Calculated properties

| Formula | Symmetry | System | Theory | Work function φ [eV] |
|---|---|---|---|---|
| IrRu₃Y₂ (10-11) surface | R-3m | - | r²SCAN | 2.81 |
| Ni₉As₈ (310) surface | Fm-3m | treated as non-magnetic | GGA-PBEsol | 4.67 |
| Al₂YSi₂ (0001) surface | P-3m1 | - | r²SCAN | 4.20 |
| Sn₃Hf₅ (0001) surface | P6₃/mcm | - | r²SCAN | 3.42 |
| WAlB | Cmcm | (170) surface | r²SCAN | 4.43 |
| PtPdRb₂ (101) surface | P2₁/m | - | r²SCAN | 2.27 |
| ZrHf₅N₅ (101) surface | C2/m | - | r²SCAN | 2.60 |
| MnRe₇B₁₆ (11-22) surface | P-6m2 | - | r²SCAN | 4.78 |
| Ta₃C₂Sb₂ (0001) surface | R-3m | - | r²SCAN | 4.35 |
| Re₄Cr₄Mo₄Si₂₃ (401) surface | C2 | treated as non-magnetic | r²SCAN | 4.51 |
| Mo₃As (110) surface | I-42m | - | r²SCAN | 3.99 |
| Ni₂Y₂O₇ (211) surface | Fd-3m | treated as non-magnetic | r²SCAN | 5.16 |